Computed values

[r2SCAN+D3(BJ)-ATM] TiVRhGa in F-43m, (110) surface, 10.8 Å film: E_surf = 2.46 J/m^2
[DFT (PBEsol)] ZrAu2Al in Fm-3m, (110) facet, film thickness 9.3 Å: E_surf = 1.44 J/m^2
[r2SCAN meta-GGA] ZrTiN in Pmmn, (100) facet, film thickness 9.5 Å: E_surf = 2.50 J/m^2
[DFT (PBEsol)] Sc6Au5Ag in Cmmm, (010) surface, 7.2 Å film: E_surf = 1.28 J/m^2
[DFT (PBEsol)] HfTiNbSn in P4mm, (110) facet, film thickness 4.9 Å: E_surf = 1.68 J/m^2
[SOGGA] VPd5Au2 in I4/mmm, (100) facet, film thickness 9.8 Å (remark: doubtful: it includes the strain energy of another functional's geometry): E_surf = 1.95 J/m^2
[r2SCAN+rVV10] CoNiSn4 in R-3m, (11-20) facet, film thickness 6.5 Å (remark: doubtful: it includes the strain energy of another functional's geometry): E_surf = 1.11 J/m^2
[PET-OMat-S (machine-learned potential)] Pd2AgSn2 in P-3m1, (10-10) surface, 3.9 Å film: E_surf = 1.01 J/m^2
[DFT (PBEsol)] Cs2KI3 in P-3m1, (11-20) facet, film thickness 10.5 Å: E_surf = 0.15 J/m^2
[HSEsol] WFe2Ni in I-4m2, (100) facet, film thickness 5.4 Å (remark: doubtful: it includes the strain energy of another functional's geometry): E_surf = 2.79 J/m^2
[r2SCAN meta-GGA] MgHg2SSe2 in Cmc21, (010) surface, 3.6 Å film: E_surf = 0.26 J/m^2
[DFT (PBEsol)] MgPdGa in Pnma, (010) facet, film thickness 4.2 Å: E_surf = 1.21 J/m^2
[PBEsol+SOC] uranium antimonide (USb) in Fm-3m, (001) facet, film thickness 15.2 Å: E_surf = 0.87 J/m^2
[optB88-vdW] Ti2Pt3Zn2 in R-3m, (10-11) facet, film thickness 11.2 Å (remark: doubtful: it includes the strain energy of another functional's geometry): E_surf = 1.90 J/m^2
[MACE-MPA-0 (machine-learned potential)] uranium nitride chloride (UNCl) in P4/nmm, (100) facet, film thickness 15.3 Å: E_surf = 0.70 J/m^2
[r2SCAN+D4] Hg3S2Se in P3m1, (11-20) facet, film thickness 6.3 Å: E_surf = 0.34 J/m^2
[r2SCAN+SOC] Mg3Zr2 in R-3m, (0001) facet, film thickness 12.9 Å (remark: doubtful: it includes the strain energy of another functional's geometry): E_surf = 2.10 J/m^2
[r2SCAN meta-GGA] TaNi2Al3 in P4/mmm, (110) surface, 4.0 Å film: E_surf = 1.94 J/m^2
[MS0] KTlAu2Te2 in P-3m1, (11-20) facet, film thickness 4.7 Å (remark: doubtful: it includes the strain energy of another functional's geometry): E_surf = 0.18 J/m^2
[r2SCAN+rVV10] MgNi6Ge6 in P6/mmm, (10-11) facet, film thickness 3.8 Å: E_surf = 1.39 J/m^2
[HISS] Fr2TlAlF6 in Fm-3m, (110) facet, film thickness 12.9 Å (remark: doubtful: it includes the strain energy of another functional's geometry): E_surf = 0.24 J/m^2
[r2SCAN meta-GGA] Au5Ag4In2 in Pbam, (010) surface, 9.3 Å film: E_surf = 0.74 J/m^2
[HSE06 hybrid DFT] MgPbS2 in C2/m, (100) surface, 14.0 Å film: E_surf = 0.15 J/m^2
[r2SCAN+rVV10] WCo2Pt in I-4m2, (100) facet, film thickness 7.3 Å (remark: doubtful: it includes the strain energy of another functional's geometry): E_surf = 3.25 J/m^2